crystal  case  theory  remark  Hf 4f7/2 BE shift from the substrate signal [eV]
bare monoclinic HfO2(001)  surface Hf atom (bonded to 5 O, and to O of the adsorbate; 0.9 Å below the adsorbate-free surface's top heavy atom) beside intact adsorbed hexafluoroacetylacetone (enol), coverage 0.95 per nm²  PBEsol ΔSCF on r²SCAN+rVV10 geometries  its lab check passed, but had no case like this; the surface is metastable, as it has a lower form; at best metastable, as a reacted form is lower; a bond of the surface opens; less sure for a transition metal in a compound  0.14